Li₂MnBr₅ in Cm, Sn incorporated on the Mn sublattice (SnMn), 1 out of 4 by r²SCAN (remark: doubtful: the moment doesn't fit the electron count, so bands are partly filled on this k-mesh) -> net spin moment of the cell 4.332 μB, largest spin moment on one atom 4.138 μB
TiCl2 in R3m, sheet, 2 layers by r²SCAN+rVV10 -> mean electron effective mass 1.49 m_e
MoSTe in Imm2 by TASK -> calculated smallest direct gap 1.327 eV
Cs₄RuO₄(010) in C2/m, d_slab = 9.9 Å by HISS -> largest spin moment on one atom 1.208 μB